[DFT (r2SCAN)] K₃SmTb₂O₆ (No. 12): electron m* at 10° relative to [101] = 0.68 mₑ, electron mass transverse to that direction = 0.69 mₑ
[r²SCAN+rVV10] C7H6N2O8 (C2): electron effective mass along b = 4.1 mₑ, electron effective mass along a direction 10° from [001] = 6.7 mₑ, effective mass of conduction electrons along a direction inclined 10° to the reciprocal lattice vector a* = 14 mₑ
[r²SCAN+U] Ti₁₁O₁₄ (No. 2): electron effective mass along [11̄0] = 0.35 mₑ, electron m* at 4° relative to [110] = 33 mₑ
[r²SCAN+rVV10] Fr₂Ga₂SeS₃ (No. 1): effective mass of conduction electrons along a direction inclined 6° to the reciprocal lattice vector a* = 0.30 mₑ, electron m* at 7° relative to [011] = 0.41 mₑ, electron m* at 5° relative to [011̄] = 0.67 mₑ